According to CCSD(T)//ωB97X-D3(BJ), the ion-pair process e⁻ + Mo(C₂H₄)(CO)₂ → [Mo(C₂H₄)(CO)]⁻ + [CO]⁺ + e⁻ (gas phase) (remark: not checked against measurements; some of this molecule's thresholds have a large triples correction; a ground state's spin is unsure) has a thermochemical threshold at 0 K of 15.12 eV.

According to ωB97M-V//ωB97X-D3(BJ), the fragmentation of an isolated Hf(NCO)₃ molecule into Hf(NCO)₂⁻ and NCO upon electron attachment (remark: not checked against measurements) has a thermochemical threshold at 0 K of 3.95 eV.

At the PBE0-D3(BJ)//ωB97X-D3(BJ) level, the production of OH⁻ plus Cd(OH) by dissociative attachment of a free electron to vapor-phase Cd(OH)₂ (remark: not checked against measurements) shows a thermochemical threshold at 0 K of 1.77 eV.

At the CCSD(T)//ωB97X-D3(BJ) level, the gas-phase dissociative electron attachment e⁻ + MoOCl4 → MoOCl3 + Cl⁻ (remark: not checked against measurements; some of this molecule's thresholds have a large triples correction) shows a thermochemical threshold at 0 K of -1.50 eV.

According to CCSD(T)//ωB97X-D3(BJ), the Br⁻ + MoClBr₃⁺ ion-pair channel of gas-phase MoClBr₄ under electron impact (remark: not checked against measurements; some of this molecule's thresholds have a large triples correction) has a thermochemical threshold at 0 K of 6.47 eV.

According to PBE0-D3(BJ)//ωB97X-D3(BJ), the gas-phase dissociative ionization e⁻ + WF5(NEt2) → WF5 + NEt2⁺ (rearranged) + 2 e⁻ (remark: not checked against measurements) has a thermochemical threshold at 0 K of 8.22 eV.

At the B2GP-PLYP-D3(BJ)//ωB97X-D3(BJ) level, the fragmentation of an isolated GaH(OH)₂ molecule into GaH(OH)⁻ and OH upon electron attachment (remark: not checked against measurements) shows a thermochemical threshold at 0 K of 3.16 eV.

According to PBE0-D3(BJ)//ωB97X-D3(BJ), the Mo(CO)₂⁺ + Cl + 2e⁻ channel in electron ionization of gaseous MoCl(CO)₂ (remark: not checked against measurements; a ground state's spin is unsure) has a thermochemical threshold at 0 K of 11.38 eV.

According to ωB97M-V//ωB97X-D3(BJ), the gas-phase dissociative electron attachment e⁻ + MoSF → MoS⁻ + F (remark: not checked against measurements) has a thermochemical threshold at 0 K of 4.10 eV.

At the B2GP-PLYP-D3(BJ)//ωB97X-D3(BJ) level, the production of SiH₃⁻ plus Rh(CO)₂ by dissociative attachment of a free electron to vapor-phase Rh(SiH₃)(CO)₂ (remark: not checked against measurements) shows a thermochemical threshold at 0 K of 1.79 eV.

At the ωB97M-V//ωB97X-D3(BJ) level, the gas-phase dissociative ionization e⁻ + Hmmp → CH3OCH2C(CH3)2 + OH⁺ + 2 e⁻ (parent molecule: 1-methoxy-2-methyl-2-propanol) shows a thermochemical threshold at 0 K of 17.10 eV.

At the r2SCAN-D4//ωB97X-D3(BJ) level, the fragmentation of an isolated SnCl(OH)₃ molecule into SnCl(OH)₂⁻ and OH upon electron attachment (remark: not checked against measurements) shows a thermochemical threshold at 0 K of 0.21 eV.

At the PBE0-D3(BJ)//ωB97X-D3(BJ) level, the gas-phase dissociative electron attachment e⁻ + GeMeF3 → GeF3 + CH3⁻ (remark: not checked against measurements) shows a thermochemical threshold at 0 K of 3.65 eV.

At the B2GP-PLYP-D3(BJ)//ωB97X-D3(BJ) level, the gas-phase dissociative electron attachment e⁻ + Ru(CO)3(py) → Ru(CO)2(py)⁻ + CO (py: pyridine) (remark: not checked against measurements) shows a thermochemical threshold at 0 K of 0.65 eV.

According to PBE0-D3(BJ)//ωB97X-D3(BJ), the gas-phase dissociative electron attachment e⁻ + SnCl3(SMe) → SnCl2(SMe) + Cl⁻ (remark: not checked against measurements) has a thermochemical threshold at 0 K of -0.02 eV.

According to CCSD(T)//ωB97X-D3(BJ), the Ti(NH₂)⁺ + F + 2e⁻ channel in electron ionization of gaseous TiF(NH₂) (remark: not checked against measurements) has a thermochemical threshold at 0 K of 12.93 eV.

According to ωB97M-V//ωB97X-D3(BJ), the gas-phase ion-pair formation e⁻ + AlFBr → AlBr⁺ + F⁻ + e⁻ (remark: not checked against measurements) has a thermochemical threshold at 0 K of 10.22 eV.

According to r2SCAN-D4//ωB97X-D3(BJ), the dissociative attachment of a free electron to SnH(SiH₃) (gas phase, products Sn(SiH₃)⁻ and H) (remark: not checked against measurements) has a thermochemical threshold at 0 K of 0.79 eV.

According to CCSD(T)//ωB97X-D3(BJ), the gas-phase dissociative electron attachment e⁻ + HNMe2 → CH2NHMe + H⁻ (parent molecule: dimethylamine) (remark: not checked against measurements) has a thermochemical threshold at 0 K of 3.20 eV.

According to PBE0-D3(BJ)//ωB97X-D3(BJ), the gas-phase dissociative ionization e⁻ + YCl3(OMe2) → YCl2(OMe2) + Cl⁺ + 2 e⁻ (remark: not checked against measurements) has a thermochemical threshold at 0 K of 18.53 eV.

According to CCSD(T)//ωB97X-D3(BJ), the production of PF₃⁻ plus RuH by dissociative attachment of a free electron to vapor-phase RuH(PF₃) (remark: not checked against measurements) has a thermochemical threshold at 0 K of 2.57 eV.

At the PBE0-D3(BJ)//ωB97X-D3(BJ) level, the ion-pair process e⁻ + Ni(CO)₃(N₂) → [Ni(CO)₂(N₂)]⁻ + [CO]⁺ + e⁻ (gas phase) (remark: not checked against measurements; the double hybrid and the other functionals disagree) shows a thermochemical threshold at 0 K of 14.11 eV.

At the PBE0-D3(BJ)//ωB97X-D3(BJ) level, the gas-phase dissociative ionization e⁻ + Sb(NMe2) → Sb + NMe2⁺ + 2 e⁻ (remark: not checked against measurements; a ground state's spin is unsure; the ion is taken intact, though it has a lower isomer) shows a thermochemical threshold at 0 K of 10.54 eV.

At the ωB97M-V//ωB97X-D3(BJ) level, ion-pair dissociation of gaseous Sn(OAc) into Sn⁺ and OAc⁻ by electron impact (remark: not checked against measurements) shows a thermochemical threshold at 0 K of 7.91 eV.